r²SCAN run on RhSi₆₄ (P4̄3m) finished: Rh 4d orbital occupancy per atom = 8.6, occupied Rh 4d band centre relative to E_F = -2.89 eV, Si 3p orbital occupancy per atom = 2.8, occupied Si 3p band centre relative to E_F = -3.88 eV
r²SCAN run on Au₆ZnGe₂ (C2/m) finished: shear modulus G = 12.2 GPa, Young's modulus E = 35.2 GPa, ν = 0.44, crystal density = 14.2 g/cc, bulk modulus = 85.7 GPa, universal anisotropy index A^U = 8.5
r²SCAN run on Ni₃S₈ (R3̄) finished: volume per atom = 16.2 Å^3/atom
r²SCAN run on Ti₆TaAl₃ (P2₁/m) finished: volume per atom = 16.7 Å^3/atom
r²SCAN run on Y₃Cu₂Ag₃ (P6̄2m) finished: zz component of the Y electric-field-gradient tensor in its principal axis system = 3.50 ×10²¹ V/m², EFG asymmetry parameter η at the Y site = 0.51, zz component of the Cu electric-field-gradient tensor in its principal axis system = 3.80 ×10²¹ V/m², EFG asymmetry parameter η at the Cu site = 0.00, Cu NQCC (absolute value) = 20.2 MHz, highest Cu NQR frequency = 10.1 MHz
r²SCAN run on Sr2YPd4Sb3 (P-4m2) finished: electronic density of states at the Fermi level N(E_F) = 0.57 per eV per atom
r²SCAN run on FePd₂Cu₂ (C2/m) finished: zz component of the Fe electric-field-gradient tensor in its principal axis system = 2.61 ×10²¹ V/m², EFG asymmetry parameter η at the Fe site = 0.38, zz component of the Pd electric-field-gradient tensor in its principal axis system = -3.42 ×10²¹ V/m², EFG asymmetry parameter η at the Pd site = 0.36, Pd NQCC (absolute value) = 54.5 MHz, highest Pd NQR frequency = 16.0 MHz
r²SCAN+rVV10 run on C₁₇H₁₃NO₅ (P1̄) finished: average QTAIM atomic volume of C = 9.5 Å³, average QTAIM atomic volume of H = 5.6 Å³, average QTAIM atomic volume of O = 15.4 Å³, average QTAIM atomic volume of N = 14.3 Å³
r²SCAN run on MgZr₂In₃ (Cmmm) finished: zz component of the Mg electric-field-gradient tensor in its principal axis system = 1.39 ×10²¹ V/m², EFG asymmetry parameter η at the Mg site = 0.54, Mg NQCC (absolute value) = 6.69 MHz, highest Mg NQR frequency = 1.91 MHz, zz component of the Zr electric-field-gradient tensor in its principal axis system = 3.80 ×10²¹ V/m², EFG asymmetry parameter η at the Zr site = 0.23
r²SCAN+rVV10 run on Na₃HoI₆ (C2) finished: m*_DOS (electrons) = 2.6 m_e, N_C (300 K) = 1.1e+20 cm⁻³, E_CB2 − E_CB1 = 0.08 eV, hole effective mass m_h* = 1.7 m_e, hole density-of-states effective mass = 2.7 m_e, effective valence band density of states (300 K) = 1.1e+20 cm⁻³
r²SCAN run on bcc Rb finished: reflectance (λ = 450 nm) = 75 %, reflectance (λ = 550 nm) = 83 %, reflectance (λ = 633 nm) = 85 %, reflectance (λ = 650 nm) = 85 %
r²SCAN run on RhPt (I4₁/amd) finished: real part of the dielectric function at 633 nm = -33, imaginary dielectric function ε_2(633 nm) = 28